Calculated properties

Compound, Space group, System, measured, Method, Remark, E_vac − E_CBM [eV]
BaMgS2, Pnma, "(001) surface, 13.8 Å film", -, HSE06, doubtful: the cell's symmetry or starting geometry may have kept it from a lower structure, 3.07
Fr3IrF6, Fm-3m, "(110) surface, 10.2 Å film", -, HSE12s, -, 1.81
Ba2CdZnO2S2, P3m1, "(11-20) surface, 10.2 Å film", -, r²SCAN+rVV10, -, 1.97
strontium manganese zirconium nitride SrMnZrN3, "P21/m, no. 11", "(010) surface plane, t_film = 9.9 Å", -, GGA-PBEsol, doubtful, 3.13
copper cadmium gallium sulfide CuCd2GaS4, "Cm, no. 8", "(010) surface plane, t_film = 5.8 Å", -, GGA-PBEsol, -, 4.24
barium ruthenium vanadium oxide BaRuV2O8, "P-3m1, no. 164", "(10-10) surface plane, t_film = 4.8 Å", -, r²SCAN+D3(BJ)-ATM, -, 5.08
CdZn4S2Se3, "Imm2, no. 44", "(100) surface plane, t_film = 7.9 Å", -, GGA-PBEsol, -, 3.93
alpha-V2O5, "Pmmn, no. 59", "(100) surface plane, t_film = 5.3 Å", V2O5 (Pmmn): electron affinity 6.46 eV, GGA-PBEsol, -, 5.81
MnTeMoO6, -, "neutral O vacancy (site 3 of 3) in a sheet, 36-atom cell", -, HISS, doubtful, 4.38
cesium gadolinium telluride CsGdTe4, "P4/nbm, no. 125", "(100) surface plane, t_film = 6.8 Å", -, PBEsol+U+SOC, -, 3.85
MgSO4, I41/amd, "(110) surface, 4.7 Å film", -, r²SCAN, -, 2.51
barium vanadium oxide Ba2V2O7, "C2/m, no. 12", "(110) surface plane, t_film = 12.3 Å", -, HSE06, -, 1.56
MgSnPAs, "Cc, no. 9", "(010) surface plane, t_film = 12.7 Å", -, HSE06, -, 4.10
SrCuO6I, "P312, no. 149", "(11-20) surface plane, t_film = 5.1 Å", -, r²SCAN+D4, -, 5.50
sodium palladium hydride Na2PdH4, "I4/mmm, no. 139", "(101) surface plane, t_film = 12.3 Å", -, LDA, -, 2.88
yttrium tungsten nitride YWN3, "C2/c, no. 15", "(001) surface plane, t_film = 8.7 Å", -, r²SCAN, -, 3.82
vacancy-ordered double perovskite Cs2TeCl6, -, "(111) surface plane, t_film = 18.1 Å", -, SCAN, -, 3.41
zirconium oxide ZrO2, "C2/m, no. 12", "(010) surface plane, t_film = 16.3 Å", ZrO2 (phase not stated): electron affinity 2.4 eV, LDA, -, 3.15
Ga3AlP3As, "Pmm2, no. 25", "(100) surface plane, t_film = 9.7 Å", -, SCAN+rVV10, -, 4.42
lithium radium iron fluoride LiRaFeF6, "P312, no. 149", "(11-20) surface plane, t_film = 5.3 Å", -, HISS, -, 3.23
cadmium tin zinc telluride CdSnZn2Te4, "I-4, no. 82", "(100) surface plane, t_film = 9.8 Å", -, HISS+SOC, -, 4.31
Pd2SeS3, Pc, "sheet, 3 layers", -, HISS, -, 4.35
Ge5Si, "C2/m, no. 12", "(100) surface plane, H-terminated 11.9 Å slab", -, LDA, -, 3.68
HfSnPtSe6, R3, "sheet, 3 layers", -, HSE06+D3(BJ), -, 4.70
indium gallium aluminum sulfide InGa2AlS6, "C2/c, no. 15", "(001) surface plane, t_film = 9.3 Å", -, r²SCAN, -, 4.79
Cu2GeSe3, "Cmc21, no. 36", "(100) surface plane, t_film = 5.8 Å", -, HSEsol, -, 4.16
Mg2SSe, "I-42d, no. 122", "(110) surface plane, t_film = 6.1 Å", -, rSCAN, -, 2.97
barium calcium molybdenum oxide Ba2CaMoO6, "C2/m, no. 12", "(010) surface plane, t_film = 11.7 Å", -, GGA-PBEsol, -, 2.92
Sn2STe, "Pmc21, no. 26", "(010) surface plane, t_film = 4.6 Å", -, r²SCAN, -, 3.86
Ga6Se5S, "Cm, no. 8", "free-standing 2D crystal, thickness of 2 layers", -, HSE06+D3(BJ), doubtful, 3.57
CsHS2O7, "P-1, no. 2", "(001) surface plane, t_film = 8.6 Å", -, GGA-PBEsol, -, 1.70
thallium rhenium bromide Tl2ReBr6, "C2/m, no. 12", "free-standing 2D crystal, 1-layer slab", -, rVV10, not the ground state, 4.94